DFT results

Mg4NiCu3 (space group P4/mmm)
functional: r²SCAN
colour CIELAB (L*): 89
colour CIELAB (a*): -2
colour CIELAB (b*): -1
colour CIELAB (C*): 2

Ti2Ni9Al (space group P4/mmm)
functional: r²SCAN
resistivity times mean free path along worst axis: 34.4 ×10⁻¹⁶ Ω m²
spin polarisation of current: 0.0 %

Y2Fe12P7 (space group P-6)
functional: r²SCAN
states at the Fermi level per eV per atom of its element (Y 4d): 0.25
states at the Fermi level per eV per atom of its element (Fe 3d): 0.61
states at the Fermi level per eV per atom of its element (P 3p): 0.088

Y3ScSb4 (space group Cmmm)
functional: r2SCAN+rVV10
mean Bader basin volume (Y): 16.7 Å³
mean Bader basin volume (Sc): 12.7 Å³
mean Bader basin volume (Sb): 41.3 Å³